Relaxed structures from a DFT study of Ag substituting for Al at the Σ3 (111)[1-10] symmetric tilt grain boundary in CsCl-type RuAl

They can include metastable forms and reference structures, such as a clean host or a free molecule. Learned potentials proposed many of the starting structures, and made any amorphous part.

A bicrystal and its third vector (AgAl55Ru56), relaxed in r2SCAN:
112
Lattice="8.4373 0 0 4.2186 7.3069 0 0 0 25.0053" pbc="T T T"
Al 4.217 1.219 0
Al 8.439 1.219 0
Al 6.328 4.871 0
Al 10.547 4.869 0
Ru 2.109 -0.001 1.161
Ru 6.328 0 1.16
Ru 4.219 3.653 1.161
Ru 8.437 3.653 1.161
Al 2.109 2.435 1.957
Al 6.328 2.435 1.959
Al 4.218 6.089 1.959
Al 8.438 6.089 1.959
Ru 4.219 1.218 2.61
Ru 8.437 1.217 2.611
Ru 6.328 4.871 2.611
Ru 10.547 4.871 2.611
Al 6.328 0 3.75
Al 2.109 0 3.753
Al 4.219 3.654 3.753
Al 8.437 3.654 3.753
Ru 2.11 2.436 4.486
Ru 6.328 2.435 4.489
Ru 4.218 6.09 4.489
Ru 8.438 6.09 4.489
Al 4.218 1.219 5.36
Al 8.439 1.219 5.36
Al 6.328 4.872 5.362
Al 10.547 4.87 5.36
Ru 6.328 0 6.238
Ru 4.223 3.656 6.24
Ru 8.434 3.656 6.24
Ru 6.328 7.303 6.24
Al 2.11 2.436 7.107
Al 6.329 2.436 7.124
Al 4.219 6.09 7.124
Al 8.438 6.09 7.124
Ru 4.223 1.216 7.981
Ru 8.434 1.216 7.981
Ru 6.329 4.872 7.998
Ru 10.547 4.876 7.981
Al 6.329 0.001 8.734
Al 4.221 3.655 8.735
Al 8.436 3.655 8.735
Al 6.328 7.306 8.735
Ru 2.11 2.437 9.774
Ru 6.329 2.429 9.879
Ru 4.213 6.094 9.879
Ru 8.444 6.094 9.878
Al 4.198 1.231 10.52
Al 8.46 1.232 10.52
Al 10.547 4.847 10.52
Al 6.329 4.872 10.548
Ru 6.329 0.001 11.341
Ru 4.242 3.668 11.332
Ru 8.415 3.667 11.332
Ru 6.329 7.281 11.332
Ag 2.109 2.436 12.503
Al 6.328 2.458 12.502
Al 4.237 6.079 12.503
Al 8.419 6.079 12.502
Ru 6.327 0 13.664
Ru 4.241 3.667 13.674
Ru 8.414 3.667 13.674
Ru 6.328 7.281 13.674
Al 4.196 1.231 14.485
Al 8.459 1.23 14.485
Al 10.546 4.846 14.486
Al 6.327 4.872 14.457
Ru 6.328 2.429 15.127
Ru 4.212 6.093 15.127
Ru 8.443 6.093 15.126
Ru 2.108 2.436 15.231
Al 6.328 0 16.271
Al 4.22 3.655 16.271
Al 8.435 3.655 16.271
Al 6.328 7.305 16.271
Ru 4.222 1.216 17.024
Ru 8.433 1.216 17.024
Ru 6.328 4.871 17.008
Ru 10.546 4.876 17.024
Al 2.109 2.436 17.898
Al 6.328 2.435 17.881
Al 4.218 6.09 17.882
Al 8.437 6.09 17.881
Ru 6.328 0 18.768
Ru 4.222 3.656 18.766
Ru 8.433 3.656 18.766
Ru 6.328 7.303 18.765
Al 4.217 1.219 19.645
Al 8.438 1.218 19.645
Al 6.328 4.871 19.644
Al 10.547 4.87 19.645
Ru 2.109 2.436 20.52
Ru 6.328 2.435 20.517
Ru 4.218 6.089 20.517
Ru 8.438 6.089 20.516
Al 2.109 0 21.253
Al 6.328 0 21.256
Al 4.219 3.653 21.253
Al 8.437 3.654 21.253
Ru 4.219 1.217 22.395
Ru 8.437 1.218 22.395
Ru 6.328 4.871 22.395
Ru 10.546 4.871 22.395
Al 2.109 2.435 23.049
Al 6.328 2.435 23.047
Al 4.218 6.089 23.047
Al 8.438 6.089 23.047
Ru 2.109 -0.001 23.845
Ru 6.328 0 23.846
Ru 4.219 3.653 23.845
Ru 8.437 3.653 23.845

A bicrystal and its third vector (AgAl27Ru28), relaxed in r2SCAN:
56
Lattice="4.2186 0 0.0002 0 7.3069 0 0.0013 0.0001 25.0379" pbc="T T T"
Al 0 1.222 0.001
Al 2.11 4.871 0
Ru 2.11 0.001 1.159
Ru 0.001 3.656 1.16
Al 2.111 2.437 1.953
Al 0.001 6.093 1.957
Ru 0.002 1.221 2.612
Ru 2.111 4.873 2.612
Al 2.111 0.001 3.747
Al 0.001 3.655 3.751
Ru 2.111 2.436 4.486
Ru 0.001 6.091 4.489
Al 0.001 1.22 5.355
Al 2.111 4.871 5.355
Ru 0.002 3.66 6.238
Ru 2.111 7.304 6.236
Al 2.111 2.436 7.106
Al 0.002 6.092 7.125
Ru 0.002 1.216 7.967
Ru 2.111 4.876 7.982
Al 2.111 0.001 8.736
Al 0.001 3.658 8.738
Ru 2.111 2.431 9.774
Ru 0.001 6.103 9.883
Al 0.001 1.25 10.518
Al 2.111 4.844 10.539
Ru 0.002 3.692 11.336
Ru 2.111 7.274 11.344
Ag 2.111 2.422 12.519
Al 0.002 6.074 12.519
Ru 0.002 3.692 13.702
Ru 2.112 7.273 13.695
Al 0.002 1.249 14.52
Al 2.111 4.843 14.499
Ru 0.002 6.102 15.155
Ru 2.111 2.43 15.265
Al 2.111 0 16.303
Al 0.002 3.657 16.3
Ru 0.002 1.215 17.071
Ru 2.111 4.876 17.056
Al 2.111 2.435 17.932
Al 0.002 6.091 17.913
Ru 0.002 3.659 18.8
Ru 2.111 7.303 18.803
Al 0.002 1.22 19.684
Al 2.111 4.87 19.683
Ru 0.002 6.09 20.549
Ru 2.111 2.436 20.552
Al 2.111 0.001 21.291
Al 0.002 3.654 21.288
Ru 0.002 1.219 22.427
Ru 2.11 4.873 22.425
Al 2.112 2.438 23.085
Al 0.001 6.091 23.082
Ru 2.11 0.001 23.879
Ru 0.003 3.655 23.879

A bicrystal and its third vector (AgAl13Ru14), relaxed in r2SCAN:
28
Lattice="4.2186 0 -0.0001 2.1093 3.6535 0.0002 -0.0008 0.002 25.1404" pbc="T T T"
Al 4.218 1.22 0.001
Ru 2.109 0.002 1.161
Al 2.109 2.438 1.958
Ru 4.218 1.22 2.615
Al 2.109 0.002 3.752
Ru 2.109 2.438 4.491
Al 4.218 1.22 5.354
Ru 2.108 0.002 6.243
Al 2.108 2.438 7.117
Ru 4.217 1.22 7.968
Al 2.108 0.003 8.751
Ru 2.108 2.438 9.794
Al 4.217 1.221 10.54
Ru 2.107 0.004 11.355
Ag 2.107 2.44 12.571
Ru 2.106 0.005 13.788
Al 4.215 1.223 14.602
Ru 2.106 2.441 15.348
Al 2.106 0.005 16.391
Ru 4.215 1.223 17.175
Al 2.106 2.441 18.025
Ru 2.106 0.006 18.899
Al 4.215 1.223 19.789
Ru 2.106 2.441 20.652
Al 2.106 0.006 21.391
Ru 4.215 1.224 22.527
Al 2.106 2.442 23.185
Ru 2.106 0.006 23.982
